Simulation summary

According to optB88-vdW//rev-vdW-DF2, the reaction SiH3Cl* → SiH2Cl* + H* on Si-terminated MnP-type RhSi(011) (axes b < a < c) precovered with 12.6 Si per nm² (1.58 nm² cell) (remark: not checked against measurements; the search may have missed a lower arrangement of the layer) has a reaction energy at infinite separation of the adsorbed species of -0.73 eV.
According to ωB97M-V/C-PCM//B3LYP-D4, the reaction SiF3-OGa(OH)2(H2O) + OH⁻ (aqueous Si–O cleavage, Ga silicate cluster model) (3 added explicit waters, c(etchant) = 1 mol/L, along the associative path) (remark: this method missed its lab check; the vibrations don't confirm a saddle; includes the metal's uptake of water; the metal may hold too few waters; forms with a further bridge, which can be much lower, were left out) has a Gibbs free energy of TS4 (Si–O cleavage and H transfer) relative to the separated reactants at 25 °C of -53.7 kJ/mol.
According to r²SCAN, Ca on Ti's site in Ti2AlC (P63/mmc) has a q_Bader(Ca) of 1.26 e, a local magnetic moment on Ca of 0 μ_B, a relaxation volume of 13.3 Å³, a minimum Ca-C distance of 2.46 Å, a minimum Ca-Al distance of 2.97 Å and a minimum Ca-Ti distance of 3.13 Å.
According to HSE06, a substitutional palladium impurity at the magnesium site (PdMg) in MgO (charge 0, spin 1, about Oh symmetry) has a spin population summed over all Mg atoms of 0.01 electrons, a spin population summed over all O atoms of 0.63 electrons and a spin population summed over all Pd atoms of 1.36 electrons.
At the DD-r²SCAN level, a substitutional tin impurity at the zinc site (SnZn) in ZnTe (total magnetization (μB): 1 for q = +1, 0 for q = 0) shows an offset ΔQ of the potential energy curve minima for charge states +1 and 0 of 3.48 amu^½ Å and a max. atomic displacement, +1/0 of 0.14 Å.
At the r²SCAN level, V_O defect in the interface region of a-La2O3 on a-HfO2 (3-coordinated site (all Hf) in amorphous HfO2, 4.3 Å away from interface 1) (remark: one site in one model; a nearby site is lower; a lower state of another sort isn't counted; includes a wider rearrangement of the stack; a lower structure may be missing; the same calculation in HSE06 missed its lab check) shows an effective correlation energy U for defect charge q = +1 of 0.75 eV.
According to dielectric-dependent r²SCAN hybrid on r²SCAN geometries, Si on As's site at the Ga core of the Lomer edge dislocation in GaAs (F-43m) (Burgers vector 1/2⟨110⟩, line along ⟨110⟩, glide plane (001), core structure: 5/7 ring, one defect per 16.0 Å of line) (remark: the same calculation in r2SCAN missed its lab check in Si; may be much too strong, as the cell's other dislocations add to the shear; includes the potential of a charged line, which depends on the cell; the crystal between the cell's cores is strongly sheared) has a dislocation binding energy of the defect with charge -1, positive if attractive of 0.12 eV.
According to optB88-vdW//rev-vdW-DF2, CCCH2CH2CO* on Ir(100) (remark: the same calculation in rev-vdW-DF2 missed its lab check) has a formation energy relative to CH4(g), H2O(g) and H2(g) of 4.00 eV.
At the r²SCAN level, an added nitrogen atom in amorphous TiN (individual cell, minimum-energy site, local environment: Ti at 1.89, 1.96, 1.98, 1.98 Å) (remark: a learned potential made the glass) shows a frequency of the lowest of three localized N vibrations with the host held fixed of 377 cm^-1, a middle of the three N normal-mode frequencies in a rigid host of 648 cm^-1 and a vibrational frequency ν_max of N (highest of 3 modes, fixed host) of 713 cm^-1.
According to HISS, fluorine in an interstitial position (F_i) in quartz (SiO2) (P3_221, no. 154) (net spin moment: 0 μB for charge +1, 1 μB for charge 0, metastable defect configuration for charge +1) (remark: the same atoms are lower as another defect; such values missed their lab check) has an E_em for electron capture at q = +1 (vertical, if radiative) of 1.66 eV and a vertical optical transition energy for hole ionization at q = +1 of 7.31 eV.
At the r²SCAN-D4/SMD//B3LYP-D4 level, the aqueous oxidation of the Si-Si bond of SiH(OH)-SiH2 in the ring SiH(OH)(SiH2)5 (a cluster model of amorphous silicon) by HO2⁻ (stepwise oxidation mechanism, 3 additional explicit waters, etchant concentration 1 mol/L) (remark: this method missed its lab check) shows an effective activation Gibbs energy at 25 °C (maximum rise above the lowest preceding minimum, reactants included) of 38.2 kJ/mol and a log10 of the Eyring rate constant per bond (s⁻¹) at 25 °C and 1 M etchant of 6.1.
At the HSE06 on r²SCAN geometries level, an O atom (bonded to 1 In and 2 Ga; 3.17 Å from the defect) at an O vacancy (charge 0; the missing O was bonded to 3 Ga; nearest metals Ga at 1.5 Å, In at 2.2 Å, Ga at 2.8 Å, Ga at 2.9 Å and Ga at 3.4 Å) in amorphous In-Ga oxide (In:Ga = 1:2) (remark: such values missed their lab check; a learned potential made the glass) shows a nuclear quadrupole coupling constant C_Q of ¹⁷O of 4.53 MHz.
At the r²SCAN+rVV10 level, the reaction HBr(g) → HBr(surface, split or whole) on HBr-adsorbed bixbyite Y2O3(111) (3.1 HBr/nm², initially bare) (1.94 nm² slab cell) (remark: not checked against measurements; a rebuilt layer, which a real surface needn't reach) shows a mean energy change of the reaction on going from zero to this coverage of -2.98 eV and an average ΔE of reaction over the coverage range from 1.5 per nm² to the present coverage of -2.43 eV.
At the r²SCAN with a full core hole level, an O atom (neighbours Zn at 1.98 Å (which has 4 O), In at 2.05 Å (4 O), In at 2.07 Å (5 O); 2.35 Å from the defect) at an O vacancy (charge +2; the missing O was bonded to 2 In and 2 Zn; nearest metals In at 2.4 Å, In at 2.5 Å, Zn at 2.6 Å, Zn at 2.6 Å and Zn at 3.4 Å) in amorphous indium-zinc oxide (1:5 In:Zn) (1 eV line broadening, absolute energy scale set by the measured peak of ZnO) (remark: not checked against measurements; a learned potential made the glass) shows a peak absorption cross section at the oxygen K edge (1st peak out of 2) of 1.10 Mb and an O K-edge XANES peak height (absolute cross section, 2nd of 2 peaks) of 0.57 Mb.
At the HSE06 on r²SCAN geometries level, a Zn atom (bonded to 4 O; 2.66 Å from the defect) at an O vacancy holding two H (charge 0; as two H on metals; the missing O was bonded to 4 In; nearest metals In at 2.2 Å, In at 2.3 Å, In at 2.4 Å, In at 2.8 Å and Zn at 3.0 Å) in amorphous In-Ga-Zn oxide (In:Ga:Zn = 2:1:3) (remark: such values missed their lab check; a learned potential made the glass; the sign means little, as η is near 1) shows a ⁶⁷Zn NMR quadrupolar coupling parameter C_Q of -25.4 MHz.
According to binary-encounter-Bethe (BEB) theory on G0W0 levels//ωB97X-D3(BJ), gaseous Sc(SH)2 (name: bis(sulfanyl)scandium) (remark: not checked against measurements) has a total electron-impact ionization cross section at 50 eV of 13.4 Å², a total electron-impact ionization cross section at 70 eV of 13.4 Å², a total electron-impact ionization cross section at 100 eV of 12.4 Å², a total electron-impact ionization cross section at 200 eV of 9.30 Å², a total electron-impact ionization cross section at 500 eV of 5.23 Å² and a total electron-impact ionization cross section at 1000 eV of 3.11 Å².
According to r²SCAN, GaSb (F-43m) with Se on 6.25% of the Sb sites (1.1×10²¹ cm⁻³) (periodic array of neutral dopants, at the undoped r2SCAN+rVV10 lattice, no spin-orbit coupling) (remark: not checked against measurements) has a rigid-band E_F − E_CBM of the pure host at equal electron concentration of 0.659 eV and a rigid-band DOS at E_F of the host at the same n-type carrier concentration of 6.5e+21 per eV per cm³.
At the harmonic transition-state theory on RPBE//rev-vdW-DF2 level, the reaction AlCl3* → AlCl2* + Cl* on Al-terminated RuAl(100) precovered with 5.6 Cl per nm² (1.07 nm² cell) (remark: the saddle has no imaginary mode on a rigid slab; the search may have missed a lower arrangement of the layer; may be too fast, as any rise to the separated fragments isn't counted) shows a log10 of the forward rate constant in s⁻¹ at 200 °C of 7.2, a log10 of the forward rate constant in s⁻¹ at 300 °C of 8.2 and a log10 of the forward rate constant in s⁻¹ at 400 °C of 8.9.
According to HSE06, interstitial indium near the interface between amorphous HfO2 and the underlying amorphous In3GaZn2O8 (5.3 Å into the amorphous HfO2 from interface 1, bonded to 6 O at charge +3, bonded to 1 Hf + 4 O at charge +1) (remark: one site in one model; one charge is only metastable; includes a wider rearrangement of the stack; the defect moves or rebonds away from this site; not converged with the cell's size; its depth differs with its charge; this method missed its lab check) has a thermodynamic transition level ε(+3/+2) relative to the valence band maximum of amorphous In3GaZn2O8 of 2.69 eV, a conduction band minimum of amorphous In3GaZn2O8 minus the (+3/+2) charge transition level of -0.42 eV, a thermodynamic transition level ε(+3/+2) relative to the valence band maximum of amorphous HfO2 of 3.15 eV, a conduction band minimum of amorphous HfO2 minus the (+3/+2) charge transition level of 2.40 eV, a thermodynamic transition level ε(+3/+1) relative to the valence band maximum of amorphous In3GaZn2O8 of 2.40 eV and a conduction band minimum of amorphous In3GaZn2O8 minus the (+3/+1) charge transition level of -0.13 eV.
At the LDA level, perovskite BaTiO3 with 1 Sc for Ti and 1 Nb for Ti in 8 formula units (lowest arrangement found, stress-free, space group Cm, pseudocubic axes a ≤ b ≤ c, single domain at 0 K and fixed strain) (remark: the same calculation in r2SCAN+rVV10 missed its lab check; seems to include a switch that may be irreversible; the cell is polar, so this may be a frozen ferroelectric's response) shows a large-signal ε_r (E ∥ b, ±1 MV/cm) of 189, an induced polarization ΔP_b at 1 MV/cm (E ∥ b, polarity with the weaker response) of 6.20 μC/cm², a stored energy density ∫E dP from 0 to 1 MV/cm along b, on the stiffer side of the P–E curve of 2.83 J/cm³, a P(1 MV/cm) − P(0) along the softer sense of b of 27.14 μC/cm² and a dielectric energy density at 1 MV/cm applied in the more easily polarised sense of the b axis of 2.97 J/cm³.
At the r²SCAN level, an In atom (bonded to 5 O; 3.28 Å from the defect) at an O vacancy (charge +2; the missing O was bonded to 2 In and 1 Ga; nearest metals Ga at 1.3 Å, In at 2.4 Å, In at 2.5 Å, Zn at 2.9 Å and In at 3.3 Å) in amorphous InGaZnO_x (In/Ga/Zn molar ratio 10/1/1) (remark: not checked against measurements; a learned potential made the glass; includes a lasting rearrangement of the glass; without the cell's charged background, about 0.2 eV higher per unit of positive charge; with the core hole its sign may differ) shows an initial-state In 1s core-level binding energy shift relative to the In average in the defect-free film of -0.20 eV and an initial-state In 1s core-level binding energy shift relative to the same atom in the defect-free structure of 0.03 eV.
At the r²SCAN + T-matrix and Boltzmann transport level, a substitutional tantalum impurity at the aluminum site (TaAl) in AlSb (defect conc. 1E20/cm³, zero charge, 2 unpaired e⁻) (remark: this method missed its lab check; leaves out scattering by the defect's spin or reorientation) shows a defect contribution to the mean phonon scattering rate at 0.5 THz of 0.17 ns⁻¹, a defect contribution to the mean phonon scattering rate at 1 THz of 5.3 ns⁻¹, a defect contribution to the mean phonon scattering rate at 1.5 THz of 120 ns⁻¹, a defect contribution to the mean phonon scattering rate at 2 THz of 70 ns⁻¹ and a defect contribution to the mean phonon scattering rate at 3 THz of 41 ns⁻¹.
At the r²SCAN level, hexagonal ZnO (P63mc) with As substituting for 6.25% of the Zn atoms (2.6×10²¹ cm⁻³) (neutral-dopant supercell, cell held at the pristine r2SCAN lattice, mirror-only site symmetry, spin-orbit coupling omitted) (remark: the same calculation in HSE06 missed its lab check) shows a band-filling shift of the absorption edge for as many electrons in the rigid bands of the dopant-free host of 1.998 eV, an optical effective mass of the undoped host in the rigid-band approximation at the same electron concentration of 0.584 mₑ and an unscreened plasma energy of the undoped host in the rigid-band approximation at the same electron concentration of 2.50 eV.
At the HSE06 on r²SCAN geometries level, an O atom (bonded to 1 In, 1 Ga and 2 Zn; 2.98 Å from the defect) at an O vacancy holding two H (charge 0; as two H on metals; the missing O was bonded to 1 In, 2 Ga and 1 Zn; nearest metals Ga at 2.0 Å, Ga at 2.2 Å, In at 2.3 Å, Zn at 2.8 Å and Ga at 3.4 Å) in amorphous InGaZnO_x (In/Ga/Zn molar ratio 2/3/1) (remark: such values missed their lab check; a learned potential made the glass) shows a nuclear quadrupole coupling constant C_Q of ¹⁷O of -1.24 MHz.
At the r²SCAN+rVV10 level, HF-covered tetragonal SrTiO3(001), SrO-terminated, at 7.4 HF per nm², starting from the bare surface (1.21 nm² slab cell) (remark: a rebuilt layer, which a real surface needn't reach) shows a number of broken back bonds per cell of 13.
At the r²SCAN ΔSCF on r²SCAN+rVV10 geometries level, a C atom (bonded to 3 H and C; one of 2 alike) of intact adsorbed iPrOH on bare (110)-oriented tungsten surface (adsorbed at an areal density of 0.88/nm²) (remark: not checked against measurements; the hole is probably overscreened in this small cell) shows a core-level C 1s binding-energy shift (relative to C bonded to 3 H and C in gaseous iPrOH, a mean over 2 such atoms, after adding the adsorbate-free surface's work function) of -0.35 eV and a final-state (screening) part of the C 1s shift (relative to C bonded to 3 H and C in gaseous iPrOH, a mean over 2 such atoms, after adding the adsorbate-free surface's work function) of -1.86 eV.
At the DD-r²SCAN level, a substitutional technetium impurity at the tin site (TcSn) in rutile SnO2 (P4_2/mnm, no. 136) (total magnetization (μB): 1 for q = +2, 2 for q = +1) shows a charge-state transition level (2+/+) referenced to the VBM of 1.12 eV and a charge-state transition level (2+/+) under the CBM of 2.87 eV.
At the HSE06 level, the silicon-zinc pair (SiAl–ZnAl) in corundum (Al2O3) (charge -1, spin 1/2, about C1 symmetry, nucleus: O with 3 Al at 1.79 to 1.91 Å, 2.36 Å from the atom with the most spin) (remark: this charge is never the stable one) shows a p contribution to the site's PAW-sphere spin magnetisation of 0.061 electrons.
According to r²SCAN, an O atom (bonded to 2 Ga and 1 Zn; 3.20 Å from the defect) at an O vacancy (charge 0; the missing O was bonded to 1 Ga and 2 Zn; nearest metals Ga at 1.5 Å, Zn at 1.6 Å, Zn at 1.8 Å, Zn at 2.9 Å and Zn at 3.8 Å) in amorphous gallium-zinc oxide (1:1 Ga:Zn) (remark: not checked against measurements; a learned potential made the glass; with the core hole its sign may differ) has an initial-state O 1s core-level binding energy shift relative to the O average in the defect-free film of -0.50 eV and an initial-state O 1s core-level binding energy shift relative to the same atom in the defect-free structure of 0.07 eV.
According to binary-encounter-Bethe (BEB) theory on G0W0 levels//ωB97X-D3(BJ), gaseous SiH3(dmae) (name: (2-dimethylaminoethoxy)silane) (remark: not checked against measurements) has an electron energy at which the ionization cross section peaks of 74 eV.
At the r²SCAN with HSE06 band edges level, a substitutional iridium impurity at the boron site (IrB) in Al7BN8 (Cm, no. 8) (ordered phase of the alloy) (remark: spin-orbit coupling matters here, and is left out; less sure for a partly filled d or f shell; the host's gap may be too narrow) shows a charge-state transition level (2+/+) referenced to the VBM of 1.35 eV, a charge-state transition level (2+/+) under the CBM of 3.74 eV, a charge-state transition level (+/0) referenced to the VBM of 1.99 eV, a charge-state transition level (+/0) under the CBM of 3.10 eV, a charge-state transition level (0/-) referenced to the VBM of 3.13 eV and a charge-state transition level (0/-) under the CBM of 1.96 eV.
According to r²SCAN + harmonic transition-state theory, bromine hopping between interstitial positions in Mo3Si (Pm-3n, no. 223) (remark: not checked against measurements; the small cell strains the interstitial, raising its energy; the small cell strains the saddle, raising its energy; most of the impurity would be trapped at vacancies, so a measured diffusivity would be lower) has a log10 of the diffusion coefficient in m²/s at 100 °C of -8.7, a log10 of the diffusion coefficient in m²/s at 400 °C of -7.9, a log10 of the diffusion coefficient in m²/s at 800 °C of -7.6, an effective activation energy of diffusivity, −k_B d(ln D)/d(1/T), at 400 °C of 0.12 eV and a log₁₀ of the diffusivity prefactor in m²/s at 400 °C of -7.0.